Calculated properties

| formula | symmetry | case | theory | surface energy [J m⁻²] |
|---|---|---|---|---|
| monoclinic Cs3Nd(PO4)2 | P21/m | (001) facet | DFT (r2SCAN) | 0.36 |